DFT results

Cs3Mn2Br8 [R-3m] | r²SCAN+U+rVV10 | site moments (Mn) 4.24 μB
NpAmO5 [C2/c] | r2SCAN | site moments (Np) -0.95 μB | site moments (Am) 4.58 μB